Computed values

We ran OFR2 on Ag4 Cu5 (space group I4/mmm, no. 139) and found that its density of states within about 0.2 eV of the Fermi level is 0.318 states/eV per atom. We ran DFT (PBEsol) on Co1 Hg1 S2 (space group P63/mmc, no. 194) and found that its density of states within about 0.2 eV of the Fermi level is 0.499 states/eV per atom. We ran r2SCAN meta-GGA on MnPt7 (space group Cmmm) and found that its density of states within about 0.2 eV of the Fermi level is 1.023 states/eV per atom, its spin polarisation near the Fermi level is 13.70 % and its largest spin moment on one atom is 3.928 μB. When Cu1 O2 (space group P42/mnm, no. 136) is calculated with r2SCAN+rVV10, the density of states within about 0.2 eV of the Fermi level is 0.657 states/eV per atom. When Mn3 Ni4 Pd1 (space group Pmm2, no. 25) is calculated with DFT (PBEsol) (remark: not the ground state; doubtful), the density of states within about 0.2 eV of the Fermi level is 1.437 states/eV per atom, the spin polarisation near the Fermi level is 7.17 % and the largest spin moment on one atom is 2.744 μB. When Ge1 Rh1 (space group P63mc, no. 186) is calculated with DFT (PBEsol), the density of states within about 0.2 eV of the Fermi level is 0.488 states/eV per atom, the mean Fermi velocity is 6.482 10⁵ m/s and the energy relative to the Pnma structure is 661.2 meV/atom. When Ag2 La1 Y3 (space group P4/mmm, no. 123) (+3.6% uniaxial deformation along [110]) is calculated with DFT (PBEsol), the density of states within about 0.2 eV of the Fermi level is 1.138 states/eV per atom, the energy relative to the unstrained cell is 6.625 meV/atom and the uniaxial stress, positive in tension is 2.225 GPa. We ran HSE06+D3(BJ) on Hf2 Nb1 Se2 Te4 (space group P3m1, no. 156) (ε_biax = +1.5% in the (0001) plane) and found that its density of states within about 0.2 eV of the Fermi level is 0.254 states/eV per atom. When CrFe2Ni5 (space group I4/mmm) is calculated with optB86b-vdW (remark: doubtful), the density of states within about 0.2 eV of the Fermi level is 0.943 states/eV per atom, the spin polarisation near the Fermi level is -58.93 % and the largest spin moment on one atom is 2.511 μB. When Pt5 Sb1 Sc1 (space group P4/mmm, no. 123) (at 1.5 gigapascals) is calculated with HSE06 hybrid DFT, the density of states within about 0.2 eV of the Fermi level is 0.087 states/eV per atom. We ran r2SCAN meta-GGA on Ni1 P3 Si2 (space group Imm2, no. 44) and found that its density of states within about 0.2 eV of the Fermi level is 0.217 states/eV per atom. We ran DFT (PBEsol) on Ge2 Mo3 Si1 Zr3 (space group P-62m, no. 189) and found that its density of states within about 0.2 eV of the Fermi level is 1.046 states/eV per atom, its shear modulus (Hill average) is 83.06 GPa, its Young's modulus (Hill average) is 216.3 GPa, its elastic constant C11 is 285.0 GPa, its elastic constant C12 is 133.6 GPa and its elastic constant C13 is 138.9 GPa.